* amorphous Ga-Zn oxide (Ga:Zn = 2:1), Zn atom (bonded to 4 O; 2.50 Å from the defect) at interstitial H (charge +1; as a hydroxyl; nearest metals Ga at 2.4 Å, Zn at 2.5 Å, Zn at 2.5 Å, Ga at 2.7 Å and Ga at 2.8 Å): DFT (r2SCAN) (remark: such values missed their lab check; a learned potential made the glass) C_Q (e²qQ/h) of ⁶⁷Zn 20.7 MHz, EFG tensor asymmetry 0.78
* amorphous indium gallium zinc oxide with an atomic ratio of In:Ga:Zn = 2:1:3, Zn atom (bonded to 4 O at 1.92 to 2.13 Å) (the lower in coupling of 2 such), defect-free, melt-quenched sample 2: LAK on r²SCAN geometries (remark: such values missed their lab check; a learned potential made the glass; the sign means little, as η is near 1) C_Q (e²qQ/h) of ⁶⁷Zn -25.9 MHz
* amorphous InGaZnO$_{4}$ with a low mass density of 5.24 g cm⁻³, Zn atom (bonded to 5 O at 1.91 to 2.42 Å), defect-free, melt-quenched sample 2: r²SCAN with semicore states (remark: such values missed their lab check; a learned potential made the glass) C_Q (e²qQ/h) of ⁶⁷Zn -31.4 MHz
* amorphous indium gallium zinc oxide with an atomic ratio of In:Ga:Zn = 3:1:2, Zn atom (bonded to 4 O; 3.68 Å from the defect) at interstitial H (charge -1; as H on metal; nearest metals Zn at 1.7 Å, Zn at 1.7 Å, In at 3.0 Å, In at 3.2 Å and Ga at 3.3 Å): HSE06 on r²SCAN geometries (remark: such values missed their lab check; a learned potential made the glass; the structure isn't a minimum in HSE06; usually not the lowest form at this charge; includes a lasting rearrangement of the glass) C_Q (e²qQ/h) of ⁶⁷Zn -14.1 MHz
* a-In-Zn-O (cation ratio In:Zn = 1:3), Zn atom (bonded to 4 O; 2.62 Å from the defect) at interstitial H (charge +1; as a hydroxyl; nearest metals Zn at 2.5 Å, Zn at 2.5 Å, Zn at 2.6 Å, Zn at 2.6 Å and Zn at 2.6 Å): DFT (r2SCAN) (remark: such values missed their lab check; a learned potential made the glass; includes a lasting rearrangement of the glass) C_Q (e²qQ/h) of ⁶⁷Zn 14.9 MHz, EFG tensor asymmetry 0.14
* amorphous indium gallium zinc oxide with an atomic ratio of In:Ga:Zn = 1:1:2, Zn atom (bonded to 5 O at 1.92 to 2.33 Å), defect-free, melt-quenched sample 4: DFT (r2SCAN) (remark: such values missed their lab check; a learned potential made the glass; the sign means little, as η is near 1) C_Q (e²qQ/h) of ⁶⁷Zn 26.1 MHz, EFG tensor asymmetry 0.90
* amorphous indium gallium zinc oxide with an atomic ratio of In:Ga:Zn = 1:2:1, Zn atom (bonded to 4 O; to 5 O without the defect; 3.59 Å from the defect) at an O vacancy holding one H (charge -1; as H on metal; the missing O was bonded to 1 In and 2 Ga; nearest metals Ga at 1.9 Å, In at 2.5 Å, Ga at 2.7 Å, In at 3.0 Å and In at 3.6 Å): LAK on r²SCAN geometries (remark: such values missed their lab check; a learned potential made the glass; metals trap two of the electrons, and in HSE06 such forms are almost never as stable as charge +1; includes a lasting rearrangement of the glass) C_Q (e²qQ/h) of ⁶⁷Zn 36.9 MHz
* amorphous In-Ga-Zn oxide (In:Ga:Zn = 1:3:6), Zn atom (bonded to 3 O; 2.47 Å from the defect) at interstitial H (charge +1; as a hydroxyl; nearest metals Zn at 2.4 Å, Zn at 2.5 Å, Zn at 2.5 Å, Zn at 2.6 Å and Ga at 2.8 Å): HSE06 on r²SCAN geometries (remark: such values missed their lab check; a learned potential made the glass) C_Q (e²qQ/h) of ⁶⁷Zn 51.9 MHz
* amorphous indium gallium zinc oxide with an atomic ratio of In:Ga:Zn = 1:4:1, Zn atom (bonded to 5 O at 1.99 to 2.17 Å), defect-free, melt-quenched sample 1: LAK on r²SCAN geometries (remark: such values missed their lab check; a learned potential made the glass) C_Q (e²qQ/h) of ⁶⁷Zn 9.1 MHz
* amorphous indium gallium zinc oxide with an atomic ratio of In:Ga:Zn = 2:1:1, Zn atom (bonded to 6 O at 2.01 to 2.22 Å), defect-free, melt-quenched sample 2: DFT (r2SCAN) (remark: such values missed their lab check; a learned potential made the glass) C_Q (e²qQ/h) of ⁶⁷Zn 14.8 MHz, EFG tensor asymmetry 0.19
* amorphous indium gallium zinc oxide with an atomic ratio of In:Ga:Zn = 1:3:2, Zn atom (neighbours O at 1.90, 1.92, 1.93 and 2.14 Å; nearest metal Zn at 2.84 Å; 2.73 Å from the defect) at interstitial H (charge +1; as a hydroxyl; nearest metals Ga at 2.5 Å, Zn at 2.7 Å, In at 2.8 Å, Ga at 3.4 Å and Ga at 3.4 Å): HSE06 on r²SCAN geometries (remark: such values missed their lab check; a learned potential made the glass) C_Q (e²qQ/h) of ⁶⁷Zn 30.3 MHz, EFG tensor asymmetry 0.62
* amorphous In-Zn oxide (In:Zn = 1:2), Zn atom (bonded to 3 O; to 4 O without the defect; 1.67 Å from the defect) at an O vacancy (charge 0; the missing O was bonded to 2 In and 2 Zn; nearest metals Zn at 1.7 Å, In at 1.8 Å, In at 2.1 Å, Zn at 2.9 Å and Zn at 3.5 Å): LAK on r²SCAN geometries (remark: such values missed their lab check; a learned potential made the glass; it may ionize in a larger cell) C_Q (e²qQ/h) of ⁶⁷Zn 13.1 MHz
* amorphous indium gallium zinc oxide with an atomic ratio of In:Ga:Zn = 2:2:1, Zn atom (bonded to 4 O at 1.91 to 2.09 Å), defect-free, melt-quenched sample 6: DFT (r2SCAN) (remark: such values missed their lab check; a learned potential made the glass; the sign means little, as η is near 1) C_Q (e²qQ/h) of ⁶⁷Zn 19.8 MHz, EFG tensor asymmetry 0.95
* a-Ga-Zn-O (cation ratio Ga:Zn = 1:5), Zn atom (with a share of the trapped electrons; neighbours O at 1.94, 1.95 and 1.99 Å; nearest metal Zn at 2.58 Å; 2.07 Å from the defect) at an O vacancy (charge 0; the missing O was bonded to 4 Zn; nearest metals Zn at 1.5 Å, Zn at 1.7 Å, Zn at 2.0 Å, Zn at 2.1 Å and Zn at 2.8 Å): DFT (r2SCAN) (remark: such values missed their lab check; a learned potential made the glass) C_Q (e²qQ/h) of ⁶⁷Zn 21.2 MHz, EFG tensor asymmetry 0.43
* a-In-Zn-O (cation ratio In:Zn = 1:5), Zn atom (bonded to 4 O; 3.72 Å from the defect) at an O vacancy holding one H (charge +1; as H on metal; the missing O was bonded to 4 Zn; nearest metals Zn at 1.9 Å, Zn at 2.0 Å, Zn at 2.0 Å, Zn at 2.8 Å and Zn at 3.1 Å): LAK on r²SCAN geometries (remark: such values missed their lab check; a learned potential made the glass) C_Q (e²qQ/h) of ⁶⁷Zn 35.0 MHz
* amorphous indium gallium zinc oxide with an atomic ratio of In:Ga:Zn = 1:1:4, Zn atom (bonded to 4 O; 3.36 Å from the defect) at an O vacancy (charge 0; the missing O was bonded to 1 Ga and 3 Zn; nearest metals Zn at 1.5 Å, Ga at 1.6 Å, Zn at 2.2 Å, Zn at 2.6 Å and Zn at 2.8 Å): DFT (r2SCAN) (remark: such values missed their lab check; a learned potential made the glass; includes a lasting rearrangement of the glass) C_Q (e²qQ/h) of ⁶⁷Zn -18.2 MHz, EFG tensor asymmetry 0.30
* amorphous indium gallium zinc oxide with an atomic ratio of In:Ga:Zn = 2:1:2, Zn atom (bonded to 4 O at 1.94 to 2.08 Å) (the lower in coupling of 2 such), defect-free, melt-quenched sample 1: LAK on r²SCAN geometries (remark: such values missed their lab check; a learned potential made the glass) C_Q (e²qQ/h) of ⁶⁷Zn 17.5 MHz
* a-In-Zn-O (cation ratio In:Zn = 1:1), Zn atom (bonded to 4 O; 3.34 Å from the defect) at interstitial H (charge -1; as H on metal; nearest metals Zn at 1.7 Å, In at 1.8 Å, Zn at 2.5 Å, In at 2.8 Å and Zn at 3.3 Å): DFT (r2SCAN) (remark: such values missed their lab check; a learned potential made the glass; usually not the lowest form at this charge) C_Q (e²qQ/h) of ⁶⁷Zn -17.8 MHz, EFG tensor asymmetry 0.68
* amorphous In-Ga-Zn oxide (In:Ga:Zn = 4:1:1), Zn atom (bonded to 5 O; to 4 O without the defect; 2.66 Å from the defect) at interstitial H (charge -1; as a hydroxyl; nearest metals Ga at 2.3 Å, In at 2.4 Å, In at 2.6 Å, Zn at 2.7 Å and In at 2.7 Å): LAK on r²SCAN geometries (remark: such values missed their lab check; a learned potential made the glass; metals trap two of the electrons, and in HSE06 such forms are almost never as stable as charge +1) C_Q (e²qQ/h) of ⁶⁷Zn 31.3 MHz
* a-Ga-Zn-O (cation ratio Ga:Zn = 1:1), Zn atom (bonded to 4 O; 2.57 Å from the defect) at interstitial H (charge -1; as a hydroxyl; nearest metals Zn at 2.5 Å, Ga at 2.6 Å, Zn at 2.6 Å, Zn at 2.6 Å and Zn at 2.6 Å): HSE06 on r²SCAN geometries (remark: such values missed their lab check; a learned potential made the glass; it may ionize in a larger cell; metals trap two of the electrons, and in HSE06 such forms are almost never as stable as charge +1; includes a lasting rearrangement of the glass) C_Q (e²qQ/h) of ⁶⁷Zn -40.1 MHz